In$_3$B$_2$P$_5$ (space group P4/mmm)
functional: HSE06
remark: doubtful: it includes the strain energy of another functional's geometry
formation energy: 0.60 eV per atom

Mg2AgAlSe4 (space group I-42m)
functional: HSE06
formation energy: -1.10 eV per atom

TiGa$_7$ (space group Fm-3m)
functional: SevenNet-l3i5 (machine-learned potential)
formation energy: -0.13 eV per atom

CoAu$_3$Cu (space group C2/c)
functional: PBEsol
remark: not the ground state
formation energy: 0.14 eV per atom

Hf$_6$PtAl$_2$ (space group P-62m)
functional: PBEsol
formation energy: -0.48 eV per atom

InGa3SbAs3 (space group P3m1)
functional: PBEsol
formation energy: -0.20 eV per atom

Y4CoCuPd (space group P2/m)
functional: vdW-DF-cx
remark: doubtful: it includes the strain energy of another functional's geometry
formation energy: -0.30 eV per atom

AgIn (space group P6/mmm)
functional: r2SCAN
formation energy: -0.02 eV per atom

Lu$_2$C$_2$N$_4$O (space group C2/c)
functional: PBEsol
formation energy: -1.31 eV per atom

CdGePAs (space group Pc)
functional: PET-OMAD-S (machine-learned potential)
formation energy: -0.07 eV per atom

Ni$_4$Al$_5$ (space group P-1)
functional: LDA
remark: doubtful: it includes the strain energy of another functional's geometry
formation energy: -0.56 eV per atom

ordered GeSe$_{0.5}$Te$_{0.5}$ (space group Pmn2$_1$)
functional: PET-MAD-S 1.6 (machine-learned potential)
remark: doubtful: it includes the strain energy of another functional's geometry
formation energy: -0.08 eV per atom

Ti$_3$Ru$_4$Ni$_2$Al$_3$ (space group P3m1)
functional: LAK
remark: doubtful: it includes the strain energy of another functional's geometry
formation energy: -0.81 eV per atom

Sc$_4$Al$_3$Ge (space group Pmm2)
functional: MACE-MPA-0 (machine-learned potential)
formation energy: -0.50 eV per atom

PbLa$_2$Nb$_2$O$_9$ (space group I4/mmm)
functional: PBEsol
formation energy: -2.87 eV per atom

Be2C (space group Fm-3m)
functional: r2SCAN
formation energy: -0.33 eV per atom
experiment: formation enthalpy = -117.2 kJ/mol (298 K)